Simulation summary

Formula & Space group & Functional & Result \\
\hline
BaPt$_6$Si$_4$ & P1 & r2SCAN & average Bader charge of Ba 1.39 e; average Bader charge of Pt -1.19 e; average Bader charge of Si 1.44 e \\
SrZnPBr & R$\bar{3}$m & r2SCAN+rVV10 & average Bader charge of Sr 1.49 e; average Bader charge of Zn 0.63 e; average Bader charge of P -1.35 e; average Bader charge of Br -0.77 e \\
Ru2TaGe & I4/mmm & r2SCAN & average Bader charge of Ru -0.72 e; average Bader charge of Ta 1.39 e; average Bader charge of Ge 0.05 e \\
V$_3$Cr & R$\bar{3}$m & r2SCAN & average Bader charge of V 0.19 e; average Bader charge of Cr -0.58 e \\
Ag$_5$Se$_2$F$_2$ & C2/m & r2SCAN & average Bader charge of Ag 0.47 e; average Bader charge of Se -0.42 e; average Bader charge of F -0.76 e \\
Hg$_2$Se$_2$Br & P$\bar{1}$ & r2SCAN+rVV10 & average Bader charge of Hg 0.48 e; average Bader charge of Se -0.21 e; average Bader charge of Br -0.55 e \\
Pd12Sn3Te & P4/mmm & r2SCAN & average Bader charge of Pd -0.24 e; average Bader charge of Sn 0.87 e; average Bader charge of Te 0.29 e \\
Ti$_4$NiRh$_3$ & P4/mmm & r2SCAN & average Bader charge of Ti 1.41 e; average Bader charge of Ni -1.30 e; average Bader charge of Rh -1.45 e \\